Computed values

DFT (PBEsol) run on Cd2ZnMgF8 (#71) finished: mean distance from Zn to its 6 nearest neighbours = 2.060 Å